Simulation summary

Within r²SCAN, V on Cd2SeTe(001) is found to have an interface energy E_int of 0.167 J m-2.

Si(001) with a TiN overlayer was studied in r²SCAN, where its interface energy E_int equals 2.17 J m-2.

AlSb(001) with a Lu overlayer was studied in r²SCAN, where its interface energy E_int equals -1.38 J m-2.

Within r²SCAN, Cr3Si on Si(110) is found to have an interface energy E_int of 1.76 J m-2.